Within transition-state theory on optB88-vdW//r2SCAN+rVV10 (no better than guessing on published processes), the initial uptake of MoCl5 after the inhibitor butanal (100 Pa; a layer with a one-molecule gap in each cell wherever it stays) on adsorbate-free Mo(110) against model SiOCH (methylated a-SiO2, 2.8 Si-bound CH3 and 1.4 OH per square nanometre) (precursor at 10 Pa) (remark: r2SCAN+rVV10 missed its lab check on sticking probabilities; first steps on ideal surfaces, not a film's selectivity; one patch of a glass that a learned potential made; the limits are for a further step that takes 1 s or no time; the slab may have a lower form; this approach missed its lab check on selectivity; uptake on Mo(110) is rough) is found to have a lower limit of log10 of the uptake rate on Mo(110) over that on SiOCH (250 °C) of -0.5, a lower limit of log10 of the uptake rate on Mo(110) over that on SiOCH (400 °C) of -1.2, a lower limit of log10 of the uptake rate on Mo(110) over that on SiOCH (550 °C) of -2.1, a upper limit of log10 of the uptake rate on Mo(110) over that on SiOCH (250 °C) of 2.3, a upper limit of log10 of the uptake rate on Mo(110) over that on SiOCH (400 °C) of 2.9 and a upper limit of log10 of the uptake rate on Mo(110) over that on SiOCH (550 °C) of 3.2.